Simulation summary

compound  functional  remark  enthalpy of reaction at 298 K [eV]
reaction Mo((CH3)3CN)2(N(CH3)2)2(g) + 2/3 (CH3)2NNH2(g) → Mo(s) + 8/3 CH3C(CH3)NH(g) + 5/3 HN(CH3)2(g) + CH3NCH2(g)  ωB97M(2) with measured sublimation enthalpies  the same calculation in ωB97M-V missed its lab check  1.09
reaction Rh(CH2CHCH2)3(g) + 5/2 SiH2Cl2(g) → RhSi(s) + 3 CH3CHCH2(g) + 3/2 SiCl2(g) + 2 HCl(g)  CCSD(T) with measured sublimation enthalpies and rev-vdW-DF2's formation energy of the solid  -  0.06
the reaction IrCp(CO)2(g) + 4 AlH(CH3)2(g) → IrAl(s) + AlCp(g) + 2 Al(CH3)3(g) + 2 CO(g) + H2(g) + 2 CH4(g)  CCSD(T) with measured sublimation enthalpies and rev-vdW-DF2's formation energy of the solid  -  -3.08
reaction RuOF4(g) + 2 CH3CH2OH(g) → Ru(s) + 2 CH3CHO(g) + 1/2 O2(g) + 4 HF(g)  ωB97M-V with measured sublimation enthalpies  this method missed its lab check  -2.60
reaction RhCl(PF3)2(g) → Rh(s) + 2 PF3(g) + 1/2 Cl2(g)  ωB97M(2) with measured sublimation enthalpies  the same calculation in ωB97M-V missed its lab check  0.79
reaction MoO2Cl2(g) + 5 SiH2I2(g) → MoSi2(s) + SiCl2(g) + 2 SiO(g) + 5 H2(g) + 5 I2(g)  ωB97M(2) with measured sublimation enthalpies and rev-vdW-DF2's formation energy of the solid  the same calculation in ωB97M-V missed its lab check  7.91
the reaction TaCp(CO)4(g) + 3 Al(CH3)3(g) → Al3Ta(s) + CpH(g) + 5/2 C2H4(g) + 4 CO(g) + 4 CH4(g)  ωB97M-V with measured sublimation enthalpies and rev-vdW-DF2's formation energy of the solid  this method missed its lab check  1.27
the reaction IrH(PF3)4(g) + 23/2 H2(g) → Ir(s) + 4 PH3(g) + 12 HF(g)  ωB97M(2) with measured sublimation enthalpies  the same calculation in ωB97M-V missed its lab check  8.72